Computed values

hexagonal SnTi3, pressure: 12 GPa; PBEsol; average DOS within approximately ±0.2 eV of the Fermi level: 0.953 states/eV per atom; melting temperature: 2134 K [measured: SnTi3 (P63/mmc) at ambient pressure: melting point = 1663 °C, or 1936 K]
SrCaHfIrO6 (space group I-4), +0.75% uniaxial strain along [100]; PBEsol; average DOS within approximately ±0.2 eV of the Fermi level: 0.445 states/eV per atom; near-EF spin polarization: -47.05 %; highest spin magnetic moment among all atomic sites: 0.521 Bohr magnetons; total energy per atom referenced to zero strain: 0.325 meV/atom; σ (uniaxial, tension positive): 1.217 GPa
ordered In0.5Ga0.5AlSe3 (space group P-3m1); PBEsol+D3(BJ); average DOS within approximately ±0.2 eV of the Fermi level: 0.349 states/eV per atom
PtAg2H2 (space group Immm); PBE; average DOS within approximately ±0.2 eV of the Fermi level: 0.143 states/eV per atom
MnP-type iron(III) phosphide (space group Pnma); r2SCAN (remark: doubtful); average DOS within approximately ±0.2 eV of the Fermi level: 0.101 states/eV per atom
NbGaCGe (space group P3m1); PBE; average DOS within approximately ±0.2 eV of the Fermi level: 0.474 states/eV per atom
InAgAu4La2 (space group R-3m); PBEsol; average DOS within approximately ±0.2 eV of the Fermi level: 0.519 states/eV per atom
PbPtSTe (space group R3m); r2SCAN; average DOS within approximately ±0.2 eV of the Fermi level: 0.392 states/eV per atom; Fermi-surface average of vF: 6.860 10⁵ m/s
ordered NiGe0.25Si0.75 (space group Pm), +0.75% shear deformation between [100] and [001]; PBEsol; average DOS within approximately ±0.2 eV of the Fermi level: 0.301 states/eV per atom
PtCd2 (space group Fm-3m); r²SCAN+SOC; average DOS within approximately ±0.2 eV of the Fermi level: 0.301 states/eV per atom; Fermi-surface average of vF: 10.63 10⁵ m/s
ordered Ta0.25Nb0.75N (space group R-3m), pressure: 1.5 GPa; LAK; average DOS within approximately ±0.2 eV of the Fermi level: 0.438 states/eV per atom
molybdenum (space group Im-3m); PBEsol; average DOS within approximately ±0.2 eV of the Fermi level: 0.618 states/eV per atom; Fermi-surface average of vF: 7.959 10⁵ m/s; total energy with respect to the face-centered cubic phase: -434.3 meV/atom
CrWTaC (space group P-3m1); PBE; average DOS within approximately ±0.2 eV of the Fermi level: 0.793 states/eV per atom
Bi3GaBr3 (space group Pm-3m); PBEsol; average DOS within approximately ±0.2 eV of the Fermi level: 0.437 states/eV per atom
WSiC2 (space group P3m1); PBEsol; average DOS within approximately ±0.2 eV of the Fermi level: 0.334 states/eV per atom; G_VRH: 93.84 GPa; aggregate Young's modulus Y (VRH): 249.1 GPa; C11: 401.3 GPa; C12: 132.1 GPa; C13: 149.2 GPa
V2GeO (space group Cmmm), pressure: 16 GPa; PBE; average DOS within approximately ±0.2 eV of the Fermi level: 0.538 states/eV per atom